Calculated properties

| compound | case | method | remark | result |
|---|---|---|---|---|
| *MoHO2Cl → *MoO2Cl + *H over Mo(110) | - | harmonic transition-state theory on optB88-vdW//rev-vdW-DF2 | the same calculation in rev-vdW-DF2 missed its lab check on barriers; the barrier may be too low, as DFT didn't follow the whole path | lg(k_fwd/s⁻¹) at 200 °C 8.2; lg(k_fwd/s⁻¹) at 300 °C 9.0; lg(k_fwd/s⁻¹) at 400 °C 9.5; log10 of the reverse rate coefficient in s⁻¹ per surface site at 300 °C, for unit coverages of the reacting species 7.2 |
| the reaction BH2OH* → BH2* + OH* on Ru(0001) | - | harmonic transition-state theory on RPBE//rev-vdW-DF2 | - | lg(k_fwd/s⁻¹) at 200 °C -1.5; lg(k_fwd/s⁻¹) at 300 °C 1.1; lg(k_fwd/s⁻¹) at 400 °C 2.9; log10 of the reverse rate coefficient in s⁻¹ per surface site at 300 °C, for unit coverages of the reacting species 8.3; log10 γ at 300 °C, γ = reaction probability per gas-surface collision -4.3 |
| reaction Rh(cod)(Cp)* → Rh(cyclo[CCHCHCHCH])(cod)* + H* on Rh(111) precovered with 5.1 H per nm² | 1.57 nm² cell, cod: 1,5-cyclooctadiene | harmonic transition-state theory on r²SCAN+rVV10//rev-vdW-DF2 | the same calculation in rev-vdW-DF2 missed its lab check on clean surfaces' barriers; the barrier may be too high, as the path starts above the reactants' lowest state; the slab's lower magnetic state isn't used; may be too fast, as any rise to the separated fragments isn't counted | lg(k_fwd/s⁻¹) at 200 °C 8.8; lg(k_fwd/s⁻¹) at 300 °C 9.5; lg(k_fwd/s⁻¹) at 400 °C 10.1 |
| the reaction CpH* → (Cp)* + H* on Ir(111) | - | harmonic transition-state theory on rev-vdW-DF2 | this method missed its lab check on barriers | lg(k_fwd/s⁻¹) at 200 °C 8.2; lg(k_fwd/s⁻¹) at 300 °C 9.1; lg(k_fwd/s⁻¹) at 400 °C 9.8; log10 of the reverse rate coefficient in s⁻¹ per surface site at 300 °C, for unit coverages of the reacting species 4.7; log10 γ at 300 °C, γ = reaction probability per gas-surface collision 0.0 |
| decomposition of surface-bound CH3CH(CH3)CH3 to CH3C(CH3)CH3* and H* on Ru/Si-terminated CsCl-type RuSi (110) | - | harmonic transition-state theory on r²SCAN+rVV10//rev-vdW-DF2 | the same calculation in rev-vdW-DF2 missed its lab check on barriers | lg(k_fwd/s⁻¹) at 200 °C -0.8; lg(k_fwd/s⁻¹) at 300 °C 1.4; lg(k_fwd/s⁻¹) at 400 °C 3.1; log10 of the reverse rate coefficient in s⁻¹ per surface site at 300 °C, for unit coverages of the reacting species 7.6; log10 γ at 300 °C, γ = reaction probability per gas-surface collision -9.3 |